Simulation summary

Calculations on an In atom (bonded to 5 O; 2.78 Å from the defect) at an O vacancy (charge +2; the missing O was bonded to 2 In, 1 Ga and 1 Zn; nearest metals Zn at 2.0 Å, In at 2.4 Å, Ga at 2.6 Å, In at 2.8 Å and Zn at 3.2 Å) in amorphous InGaZnO₄ quenched at 3 K/ps with DFT-r2SCAN (remark: such values missed their lab check, which had only other elements; a learned potential made the glass; the sign means little, as η is near 1) yield a quadrupole coupling C_Q of ¹¹⁵In of -253 MHz and a field-gradient asymmetry η of 0.96.